DFT results

According to HSE06, TiSrBa₅O₈ (#71) (remark: doubtful: the cell and its end members may not have kept one structure) has an energy relative to the composition-weighted average of Sr₆TiO₈ and Ba₆TiO₈ in their Fm-3m forms of 11.06 meV per atom.
According to r2SCAN, TiSr₃Ba₃O₈ (#12) (remark: doubtful: two programs disagree under PBEsol) has an energy relative to the composition-weighted average of Sr₆TiO₈ and Ba₆TiO₈ in their Fm-3m forms of 28.40 meV per atom.